Calculated properties

Zr3PdCu2Al3 (P-62m) / HSE12s+SOC / density of states within about 0.2 eV of the Fermi level: 0.411 states/eV per atom
Hf5BN4 (I4/m), at 6 GPa / HSEsol / density of states within about 0.2 eV of the Fermi level: 0.206 states/eV per atom
VMoGe4 (C2/m) / r2SCAN+SOC / density of states within about 0.2 eV of the Fermi level: 0.382 states/eV per atom
Ni2CuSn (I4/mmm) / HSE06 (remark: doubtful: it relaxed to a cell whose proportions differ from the given one's by over 8%) / density of states within about 0.2 eV of the Fermi level: 0.406 states/eV per atom / mean Fermi velocity: 8.143 10⁵ m/s